DFT results

formula & symmetry & system & functional & result \\
\hline
Fe2ZnAl & I4/mmm & no spin & HSE12 & density of states within about 0.4 eV of the Fermi energy 0.405 states/eV per atom \\
VMo3S7Te & P3m1 & on the lattice of TaMo3S7Te & rev-vdW-DF2 & density of states within about 0.4 eV of the Fermi energy 0.258 states/eV per atom; spin polarization near the Fermi level -14.79 %; maximum site-projected spin moment 0.614 Bohr magnetons \\